1. Sn3As2Te2S4 in R-3m, mobile electrons: HSE06 with spin–orbit coupling maximum S²σ/τ at 300 K for abs(S) ≥ 100 μV/K 1.8 ×10¹⁰ W/(m K² s), maximum S²σ/τ at 600 K for abs(S) ≥ 100 μV/K 28 ×10¹⁰ W/(m K² s)